Compound	Space group	Case	Method	Remark	Result
cubic SiC	F-43m, #216	Li_i at the Si-terminated core of the 90° Shockley partial, Burgers vector 1/6⟨112⟩, line along ⟨110⟩, glide plane (111), core structure: glide set, with the double-period reconstruction, one defect per 12.3 Å of line	dielectric-dependent r2SCAN hybrid on r2SCAN geometries	the same calculation in r2SCAN missed its lab check in Si	binding energy to the dislocation in charge state +1 (positive = attractive) 0.49 eV
GaAs	F-43m	Ti on Ga's site at the As core of the Lomer edge dislocation, Burgers vector 1/2⟨110⟩, line along ⟨110⟩, glide plane (001), core structure: 5/7 ring, one defect per 16.0 Å of line	HSE06 on r2SCAN geometries	the same calculation in r2SCAN missed its lab check in Si; may be much too strong, as the cell's other dislocations add to the shear; includes the potential of a charged line, which depends on the cell; the crystal between the cell's cores is strongly sheared	binding energy to the dislocation, positive if they attract, Fermi level 47% of the way up the gap, charge -1 at the core and 0 in the bulk 0.78 eV; binding energy to the dislocation in charge state -1 (positive = attractive) 1.31 eV
cubic InP	F-43m, #216	bismuth on the phosphorus sublattice at the In-core 90° Shockley partial dislocation, Burgers vector 1/6⟨112⟩, line along ⟨110⟩, glide plane (111), core structure: glide set, with the double-period reconstruction, one defect per 16.7 Å of line	HSE06 on r2SCAN geometries	the same calculation in r2SCAN missed its lab check in Si; the core shifts or is rebuilt, so it depends on the defects' spacing	binding energy to the dislocation in charge state 0 (positive = attractive) 0.71 eV
Si	Fd-3m	Ta on Si's site at the Frank partial of interstitial type, Burgers vector 1/3⟨111⟩, line along ⟨110⟩, fault plane (111), core structure: 5/7 ring, with every atom fourfold, one defect per 15.4 Å of line	DFT (r2SCAN)	this method missed its lab check	binding energy to the dislocation in charge state 0 (positive = attractive) 2.13 eV; binding energy to the dislocation in charge state +1 (positive = attractive) 2.11 eV